Calculated properties

Crystal  Symmetry  Case  Method  Remark  Result  observed
LaCuOSe  P4/nmm  (100) surface, 4.0 Å film  vdW-DF-C09  -  VBM depth below vacuum 4.3 eV  -
trigonal Sr5Ta2Nb2O15  No. 164  -  r2SCAN  -  E_form -3.3 eV atom⁻¹  -
β-Y2Si2O7(110) slab  No. 12  16.3 Å thick film  PBEsol  -  CBM depth below vacuum 2.1 eV  -
tetragonal Cu2As  No. 129  neutral N in an interstitial position (N_i), 24-atom supercell  PBEsol  -  density of states N(E) averaged over approximately E_F ± 0.4 eV 0.324 states/eV per atom  -
wurtzite AlSb(11-20) slab  -  10.9 Å thick film  rSCAN  -  specific surface energy 0.6 J/m2  -
triclinic Ta4Nb2CN2  No. 1  -  MACE-MPA-0 (machine-learned potential)  -  Hill shear modulus 106.5 GPa; isotropic Young's modulus in the Voigt–Reuss–Hill (VRH) scheme 283.5 GPa; maximum zone-centre vibrational frequency of the computational cell 624.9 1/cm; mixing enthalpy with respect to Cm Ta4Nb2N3 and Cm Ta4Nb2C3 11.00 meV per atom; ν_VRH 0.331; polycrystalline longitudinal elastic wave velocity v_l 5.761 km s⁻¹  -
cubic SnS2  No. 227  Al on the Sn site (Al_Sn), with 12.5% aluminum  PBEsol  doubtful  total spin magnetic moment of the cell 0.488 μB; largest single-site spin moment (m_max) 0.027 μB  -
alpha-GeTe  No. 160  -  PBE  -  lattice constant a 4.219 Å; cell length c 10.85 Å; density 5.967 g cm⁻³; average nearest-neighbour interatomic distance 2.849 Å; separation of the closest pair of atoms 2.849 Å  a = 4.17, c = 10.71 Å (rhombohedral), density = 6.19 g/cm³ (298 K)